cyclic CH(O)CHCHCHCHCH adsorbed on the Rh(211) surface
functional: rev-vdW-DF2
shortest bond from adsorbate O to surface Rh: 1.95 Å
shortest bond from adsorbate C to surface Rh: 2.13 Å
O-C bond length within the adsorbate: 1.42 Å
longest C-C bond length within the adsorbate: 1.52 Å

ReI⁺ + I + 2e⁻ channel in electron ionization of gaseous ReI2
functional: ωB97M-V//ωB97X-D3(BJ)
remark: not checked against measurements
thermochemical threshold energy at 0 K: 10.85 eV

Mo (Im-3m, no. 229), substitutional vanadium dopant
functional: r2SCAN meta-GGA
remark: the same calculation in PBEsol missed its lab check
relaxation volume: -2.4 Å³
slope of the formation energy with tensile biaxial strain in the (110) plane: 46 meV/%
slope of the formation energy with tensile strain under uniaxial stress along [100]: 21 meV/%

alpha-quartz GeO2, magnesium substituting for germanium
functional: r2SCAN with HSE06 band edges + a polaron self-interaction correction
remark: such peaks were too low in GaN
emission peak if radiative (electron capture at charge -1): 0.94 eV

low-density a-InGaZnO4 (ρ = 5.53 g/cm³), Zn atom (neighbours O at 1.91, 2.01, 2.02 and 2.12 Å; H at 1.79 Å; nearest metal In at 3.04 Å; 1.79 Å from the defect) at interstitial H (charge 0; as H on metal; nearest metals Zn at 1.8 Å, Zn at 1.8 Å, Zn at 3.4 Å, Zn at 3.4 Å and Ga at 3.5 Å)
functional: r2SCAN meta-GGA
remark: a learned potential made the glass; this form is never the stable one in HSE06
net s spin on the atom (in its PAW sphere): -0.010 electrons
net p spin on the atom (in its PAW sphere): 0.006 electrons
net d spin on the atom (in its PAW sphere): 0.069 electrons

free-standing (-111) slab of monoclinic (P21/c) Hf0.5Zr0.5O2 with 5 cation layers, Hf and Zr in alternate planes, with 1 H2O taken up on each face per 44 Å² cell
functional: r2SCAN+rVV10
remark: not checked against measurements; sensitive to the arrangement of H
effective coordination number in cation layer 1 (counted from the face with the higher vacuum level): 6.2
effective coordination number in cation layer 2 (counted from the face with the higher vacuum level): 6.8
effective coordination number in cation layer 3 (counted from the face with the higher vacuum level): 6.7
effective coordination number in cation layer 4 (counted from the face with the higher vacuum level): 6.8
effective coordination number in cation layer 5 (counted from the face with the higher vacuum level): 6.5

gas-phase dissociative electron attachment e⁻ + MoO2Cl(NEt2) → MoO2Cl + NEt2⁻
functional: r2SCAN-D4//ωB97X-D3(BJ)
remark: not checked against measurements
thermochemical threshold energy at 0 K: 3.03 eV

4H-SiC, nitrogen substituting for carbon, on the 2b site with 4 Si neighbours at a mean 1.88 Å
functional: DD-RSH-CAM + a hydrogenic model with r2SCAN's band mass
remark: this method missed its lab check
transition level above valence band (+1/0): 3.29 eV
transition level below conduction band (+1/0): 0.05 eV
experiment: SiC (4H, P63mc): defect level below the conduction band 124 meV, or 0.124 eV (for N, donor, cubic-like site, photoluminescence), defect level below the conduction band 87 meV (single crystal, for N, donor, cubic site, thermal activation energy, Hall effect)

(2×1)-reconstructed Si0.5Ge0.5(100) surface with each dimer atom terminated by one hydrogen atom, etch step (*Ge)2(*GeH)Si(OH) + H2O(g) + H2O(g) → (*Ge)2Si(OH)2 + *GeH2 + H2O(g) (H2O breaking the Si-Ge dimer bond, with a second H2O as the proton's relay), at the Si that starts bonded to O at 1.66, Ge at 2.39, Ge at 2.39 and Ge at 2.46 Å, whose 2.46 Å bond breaks, 1.22 nm² cell
functional: transition-state theory on rev-vdW-DF2//r2SCAN+rVV10
remark: r2SCAN+rVV10 missed its lab check on barriers; one random arrangement of the alloy
log10 of the rate constant of crossing the barrier in s⁻¹ (from the adsorbed state, 25 °C): -3.4
log10 of the rate constant of crossing the barrier in s⁻¹ (from the adsorbed state, 250 °C): 2.8
log10 of the rate constant of crossing the barrier in s⁻¹ (from the adsorbed state, 600 °C): 6.0

β-Si3N4, aluminum substituting for silicon adjacent to the hydrogen interstitial, charge -1, spin 1/2, about Cs symmetry, nucleus: Si with 4 N at 1.73 to 1.74 Å, 2.74 Å from the atom with the most spin
functional: r2SCAN on HSE06 geometries
remark: this charge is never the stable one
net spin on the atom (in its Voronoi cell): -0.001 electrons

Cu3Al (Pmmn), Al vacancy, with the a axis shorter than b
functional: RPBE
remark: the same calculation in r2SCAN missed its lab check on diffusion in compounds; its lowest form is Cu vacancy plus Cu on Al's site
migration barrier counted from the lowest metastable state on its path (along b): 0.91 eV
saddle-point energy relative to the unreconstructed defect (along b): 0.83 eV
migration barrier (along c): 3.72 eV
activation energy of diffusion, formation plus migration (along c, stoichiometric crystal at 300 °C): 4.91 eV
migration barrier counted from the lowest metastable state on its path (along c): 3.62 eV

an O vacancy near the interface of amorphous Al2O3 on amorphous In3GaZn2O8, 1.2 Å into the amorphous Al2O3 from interface 1, at a site bonded to 3 Al
functional: HSE06 hybrid DFT
remark: one site in one model; one charge is only metastable; not converged with the cell's size; a lower structure may be missing; this method missed its lab check
transition level above valence band of amorphous In3GaZn2O8 (+2/+1): 5.49 eV
transition level below conduction band of amorphous In3GaZn2O8 (+2/+1): -3.22 eV
transition level above valence band of amorphous Al2O3 (+2/+1): 5.37 eV
transition level below conduction band of amorphous Al2O3 (+2/+1): 0.06 eV
transition level above valence band of amorphous In3GaZn2O8 (+2/0): 4.18 eV
transition level below conduction band of amorphous In3GaZn2O8 (+2/0): -1.91 eV

NiSi (Pnma), Mo migration by the vacancy mechanism, on Ni's site, paired with a vacancy of Ni, axes b < a < c
functional: optB86b-vdW on r2SCAN geometries
remark: the same calculation in r2SCAN missed its lab check
activation energy of diffusion at a fixed vacancy concentration: 1.82 eV

methylated amorphous SiO2 (a model of SiOCH), with 2.8 Si-CH3 and 1.4 OH per nm², reaction O-H* + Si(nPr)(OMe)3 → O-Si(nPr)(OMe)2* + MeOH (Si(nPr)(OMe)3 = trimethoxy(propyl)silane), 1.45 nm² cell
functional: optB88-vdW//r2SCAN+rVV10
remark: not checked against measurements; one patch of a glass that a learned potential made; the slab may have a lower form
reaction energy (from the separated reactants to the adsorbed products): -1.28 eV
reaction energy (from the separated reactants to the separated products): -0.88 eV
desorption energy of the gaseous product: 0.40 eV

unpassivated Si(100) reconstructed into asymmetric dimers with p(2×2) periodicity, band of the symmetric C-H stretch of CH3 bonded to Si (3 modes per cell) at the reacting site after the step SiMe3(NMe2) → SiMe3* + NMe2*, 1.2 nm² cell
functional: GGA-PBEsol
remark: the product may have lower forms
mean length of the stretching bonds: 1.105 Å

bare RuAl(110) surface, surface Ru atom (bonded to 6 Al and 4 Ru, and to Cl of the adsorbate; 0.1 Å above the adsorbate-free surface's top heavy atom; one of 2 alike) beside reacted BCl3 (split into BCl2 (on Ru) and Cl (on Al and Ru)), coverage 1.00 per nm²
functional: r2SCAN ΔSCF on r2SCAN+rVV10 geometries
remark: its lab check passed, but had no case like this; its calibration, in a metal, may not carry over; other products may be lower
core-level Ru 3d5/2 binding energy (from the Fermi level, calibrated to one measured line): 278.66 eV